DFT results

At the HSE06 ΔSCF on r2SCAN+rVV10 geometries level, a Si atom (bonded to 2 C and 2 Cl) of intact adsorbed SiMe2Cl2 on unpassivated silicon (100) in the p(2×2) tilted-dimer structure (coverage 0.85 per nm²) (remark: not checked against measurements; at best metastable, as a reacted form is lower; less sure, as electrons probably drifted into a level that the hole pulls down) shows a core-level Si 2p3/2 binding-energy shift (relative to Si bonded to 2 C and 2 Cl in gaseous SiMe2Cl2) of -0.33 eV. According to harmonic transition-state theory on r2SCAN+rVV10//rev-vdW-DF2, AlH3I(ads) → AlH3(ads) + I(ads) on Al-terminated Al3Ta(110) (remark: the same calculation in rev-vdW-DF2 missed its lab check on barriers) has a log10 of the forward rate coefficient in s⁻¹ at 200 °C of 11.4, a log10 of the forward rate coefficient in s⁻¹ at 300 °C of 11.7, a log10 of the forward rate coefficient in s⁻¹ at 400 °C of 11.9 and a common logarithm of the rate constant of the back reaction in s⁻¹ per site, at 300 °C and unit coverages of 10.8. At the ωB97M-V//r2SCAN+rVV10 level, an inhibitor layer of 3-hexyne (bound by hexyne + H* → C6H11*) on amorphous SiO2 with 4.1×10¹⁴ OH/cm² (1.45 nm² cell) (remark: r2SCAN+rVV10 missed its lab check on layers' densities and losses; one patch of a glass that a learned potential made; the slab has a lower form; this layer may not form) shows a saturated surface coverage, with filling stopped when sites run out or the energy gain per further molecule is more than 0.7 eV below that of the first of 3.4 molecules per nm². At the PBEsol ΔSCF on r2SCAN+rVV10 geometries level, a surface Zr atom (bonded to 6 O, and to O of the adsorbate; 1.3 Å below the adsorbate-free surface's top heavy atom; one of 2 alike) beside reacted acetic acid (split into C2H3O2 (on Zr) and H (on O)) on bare m-ZrO2(-111) surface (coverage 0.75 per nm²) (remark: its lab check passed, but had no case like this; its calibration, in a metal, may not carry over; other products may be lower; less sure for a transition metal in a compound) shows a binding energy E_b of the zirconium 3d5/2 level with respect to the vacuum level of the surface without adsorbates (calibrated to one measured line) of 186.51 eV. According to LDA, (Mg, Hf)-codoped w-GaN with Mg on 8.33% and Hf on 8.33% of cation sites ((0001) film at -2% biaxial strain, one quasi-random Ga40Mg4Hf4N48 cell) (remark: the same calculation in HSE06 missed its lab check) has a theoretical E_g (counting any defect levels) of 2.03 eV. According to a collision-limit estimate on r2SCAN-D4//PBE0-D3(BJ), the gas-phase reaction IrCp(CO)(PEt3) → IrCp(CO) + PEt3 (remark: not checked against measurements; a ground state's spin is unsure) has a maximum possible log10 k∞ at 200 °C, k∞ in s⁻¹ of -13.2, a maximum possible log10 k∞ at 300 °C, k∞ in s⁻¹ of -7.3 and a maximum possible log10 k∞ at 400 °C, k∞ in s⁻¹ of -3.2. According to HSE06 (partly with r2SCAN force constants) + T-matrix and Boltzmann transport, As incorporated on the Ge sublattice (AsGe) in argutite (germania) (charge +1, no free-carrier scattering, 1e20 defects/cm³, averaged over directions) (remark: the same calculation in r2SCAN missed its lab check on dopants that give free carriers; the defect's scattering is probably a little low; the change in the bonds probably reaches beyond the atoms calculated) has a phononic thermal conductivity k_ph at 200 K of 88.1 W/m-K, a phononic thermal conductivity k_ph at 400 K of 35.3 W/m-K and a phononic thermal conductivity k_ph at 600 K of 22.3 W/m-K. According to PBE0-D3(BJ), the gas-phase reaction InBr3(PH3) → InBr3 + PH3 (remark: this method missed its lab check) has a BDE_298 of 65.2 kJ/mol and a ΔS(298 K, 1 bar) for the reaction of 132 J/(mol K). At the HSE06 ΔSCF on r2SCAN+rVV10 geometries level, a C atom (bonded to H and 2 C; C-C 1.39 Å; the lower in binding energy of 2 such) of gaseous aniline (isolated molecule) shows a C 1s ionization potential (IP, relative to vacuum, aligned to one experimental line) of 289.75 eV and a C 1s core-level shift with respect to C bound to 4 H atoms in gaseous CH4 of -1.09 eV. At the RPBE//rev-vdW-DF2 level, PF3(a) → PF2(a) + F(a) on NiSi(111)-Ni/Si (remark: not checked against measurements) shows a reaction energy with each species adsorbed separately of -1.11 eV. At the ωB97M-V//ωB97X-D3(BJ) level, AuF2 → AuF + F (gas phase) (remark: not checked against measurements; includes a large, rough spin-orbit shift) shows a bond dissociation energy D_0 of 2.98 eV. At the PBE0-D3(BJ)//ωB97X-D3(BJ) level, MnI(CO)2 → Mn(CO)2 + I (gas phase) (remark: not checked against measurements) shows a bond dissociation energy D_0 of 2.95 eV. According to r2SCAN-D4//ωB97X-D3(BJ), the gas-phase dissociative electron attachment e⁻ + GeCpMe3 → GeMe3 + Cp⁻ (remark: not checked against measurements) has a thermodynamic energy threshold E_thr at 0 K of 0.88 eV. At the transition-state theory on rev-vdW-DF2//r2SCAN+rVV10 level, (cyclopentadienyl)tris(dimethylamido)hafnium adsorbed on TiN(111) terminated by a full O overlayer where the next N plane would sit, with one H per three O (0.93 nm² cell, gas at 10 Pa) (remark: not checked against measurements; crowded by its periodic images) shows a log10 θ_eq of the intact molecule at 250 °C, neglecting reactions of -5.7. According to optB88-vdW//rev-vdW-DF2, CH3CH2CHCH2 adsorbed on Mo(110) (remark: the same calculation in rev-vdW-DF2 missed its lab check on binding energies) has a Gibbs adsorption energy within the harmonic approximation at 200 °C and 10 Pa of -0.48 eV, a Gibbs adsorption energy within the harmonic approximation at 300 °C and 10 Pa of -0.20 eV and a Gibbs adsorption energy within the harmonic approximation at 400 °C and 10 Pa of 0.09 eV. According to RPBE//rev-vdW-DF2, CH3NCH(a) → CH2NCH(a) + H(a) on IrAl(110)-Al/Ir (remark: not checked against measurements) has a reaction energy with each species adsorbed separately of 0.44 eV.